hexagonal barium metatitanate [No. 194], neutral interstitial titanium, 30-atom simulation cell by LDA+U (remark: doubtful) => net spin moment of the cell 1.983 μB, largest spin moment on one atom 1.406 μB
Cs3SbAsI9 [P3m1], neutral Cs vacancy (site 2 of 3), 28-atom cell by DFT (r2SCAN) => net spin moment of the cell 0.923 μB, largest spin moment on one atom 0.054 μB
Li2TaNbO6 [No. 146], neutral interstitial lithium, 40-atom simulation cell by DFT-PBEsol (remark: doubtful) => net spin moment of the cell 0.164 μB, largest spin moment on one atom 0.040 μB
H4MnO2Cl2 [No. 12], chromium substituting for manganese, on 1 of 4 sublattice sites by PBEsol+U (remark: not the ground state) => net spin moment of the cell 19 μB, largest spin moment on one atom 4.612 μB
Sn3PtSe8 [No. 164], neutral vacant selenium site (site 3 of 4), 36-atom simulation cell by rVV10 (remark: doubtful) => net spin moment of the cell 0.308 μB, largest spin moment on one atom 0.025 μB
GeSi5N8 [R-3m], neutral Si vacancy (6-fold site), 28-atom cell by DFT-PBE (remark: doubtful: the moment doesn't fit the electron count, so bands are partly filled on this k-mesh) => net spin moment of the cell 0.707 μB, largest spin moment on one atom 0.128 μB
TiS3 (titanium trisulphide) [No. 11], nitrogen substituting for sulfur (site 2 of 3), on 1 of 24 sublattice sites by PBE+D3(BJ) (remark: doubtful) => net spin moment of the cell 0.374 μB, largest spin moment on one atom 0.023 μB
LaYNb2O8 [No. 5], molybdenum substituting for niobium (site 2 of 2), on 1 of 4 sublattice sites by PBEsol+U => net spin moment of the cell 1 μB, largest spin moment on one atom 0.860 μB
K2PtCl4 (dipotassium tetrachloroplatinate) [No. 123], neutral vacant chlorine site, 28-atom simulation cell by BLYP => net spin moment of the cell 1 μB, largest spin moment on one atom 0.676 μB
HfZrS2Se2 [No. 156], indium substituting for hafnium, doped with 25% indium and biaxially strained by +2.4% in the (0001) plane by DFT (LDA) (remark: doubtful) => net spin moment of the cell 0.224 μB, largest spin moment on one atom 0.044 μB
rock-salt barium monoselenide [No. 225], neutral vacant barium site, 32-atom simulation cell by DFT-PBEsol (remark: doubtful: the moment doesn't fit the electron count, so bands are partly filled on this k-mesh) => net spin moment of the cell 1.777 μB, largest spin moment on one atom 0.175 μB
sulvanite Cu3VS4 [P-43m], Mo substituting for V, 1 in 4 by PBE+U => net spin moment of the cell 1 μB, largest spin moment on one atom 0.677 μB
BaSrTi2O6 (BST 50/50) [No. 99], neutral vacant titanium site (6-fold site), 40-atom simulation cell by DFT (LDA) (remark: doubtful: the moment doesn't fit the electron count, so bands are partly filled on this k-mesh) => net spin moment of the cell 2.65 μB, largest spin moment on one atom 0.317 μB
Bi4Sb2Te5Se [No. 156], neutral tellurium-on-bismuth antisite defect (site 3 of 4), 36-atom simulation cell by r2SCAN+rVV10 (remark: doubtful) => net spin moment of the cell 0.378 μB, largest spin moment on one atom 0.068 μB
Al2TeSe [P63mc], As substituting for Se, 1 in 8 by rev-vdW-DF2 (remark: doubtful: the moment doesn't fit the electron count, so bands are partly filled on this k-mesh) => net spin moment of the cell 0.556 μB, largest spin moment on one atom 0.060 μB
Mn2V2O7 [C2/m], Ru substituting for V, 1 in 6 by DFT (r2SCAN) => net spin moment of the cell 29 μB, largest spin moment on one atom 3.821 μB
GeSi2O6 [No. 5], gallium substituting for germanium, on 1 of 4 sublattice sites by DFT-PBEsol => net spin moment of the cell 1 μB, largest spin moment on one atom 0.115 μB
rutile hafnium(IV) oxide, fluorine substituting for oxygen, 12.5% F doping by DFT-PBE (remark: doubtful: the moment doesn't fit the electron count, so bands are partly filled on this k-mesh) => net spin moment of the cell 0.695 μB, largest spin moment on one atom 0.225 μB
monoclinic Li2MnO3, neutral vacant manganese site, 36-atom simulation cell by DFT (LDA) (remark: doubtful: the moment doesn't fit the electron count, so bands are partly filled on this k-mesh) => net spin moment of the cell 0.757 μB, largest spin moment on one atom 2.526 μB
GaSe (gallium monoselenide), neutral vacant gallium site in a sheet, 36-atom simulation cell by revPBE+D3(BJ) (remark: doubtful: the moment doesn't fit the electron count, so bands are partly filled on this k-mesh) => net spin moment of the cell 0.659 μB, largest spin moment on one atom 0.033 μB
CaLaAlO4 [I4mm], Zn substituting for Al, 1 in 5 by DFT-PBEsol => net spin moment of the cell 1 μB, largest spin moment on one atom 0.142 μB
beta-tritin tetranitride [No. 176], carbon substituting for nitrogen (site 2 of 2), on 1 of 16 sublattice sites by RPBE => net spin moment of the cell 1 μB, largest spin moment on one atom 0.789 μB
ordered AlP0.25As0.75 [No. 160], oxygen substituting for phosphorus, on 1 of 4 sublattice sites by r2SCAN0 (remark: doubtful) => net spin moment of the cell 0.500 μB, largest spin moment on one atom 0.092 μB
rock-salt lithium chloride, zinc substituting for lithium, on 1 of 27 sublattice sites by DFT-PBE => net spin moment of the cell 1 μB, largest spin moment on one atom 0.863 μB
In3GaSe3S [No. 156], phosphorus substituting for sulfur, on 1 of 4 sublattice sites by DFT (LDA) (remark: doubtful: the moment doesn't fit the electron count, so bands are partly filled on this k-mesh) => net spin moment of the cell 0.514 μB, largest spin moment on one atom 0.043 μB
Ba2SrTi3O9 [No. 25], neutral vacant titanium site (site 2 of 2), 30-atom simulation cell by DFT-PBE (remark: doubtful) => net spin moment of the cell 3.983 μB
B1 lithium fluoride, neutral interstitial fluorine, 32-atom simulation cell by DFT (r2SCAN) => net spin moment of the cell 1 μB, largest spin moment on one atom 0.435 μB
TaNbO5 [No. 10], phosphorus substituting for oxygen (site 2 of 6), on 1 of 20 sublattice sites by DFT-PBEsol => net spin moment of the cell 1 μB, largest spin moment on one atom 0.415 μB
BPS4 [I222], neutral B vacancy, under +2.4% of biaxial strain in the (001) plane, 36-atom cell by r2SCAN+D3(BJ) => net spin moment of the cell 2.963 μB, largest spin moment on one atom 0.328 μB
InGa3TeSe3 [P3m1], P substituting for Se (site 2 of 3), 1 in 12 by vdW-DF-cx (remark: doubtful: the moment doesn't fit the electron count, so bands are partly filled on this k-mesh) => net spin moment of the cell 0.555 μB, largest spin moment on one atom 0.094 μB
ordered CdSe0.5Te0.5 [No. 160], bismuth substituting for selenium, on 1 of 7 sublattice sites by DFT (r2SCAN) => net spin moment of the cell 1 μB, largest spin moment on one atom 0.377 μB
AlB5N6 [No. 8], carbon substituting for nitrogen (site 2 of 6), on 1 of 18 sublattice sites by rVV10 (remark: doubtful) => net spin moment of the cell 0.333 μB, largest spin moment on one atom 0.086 μB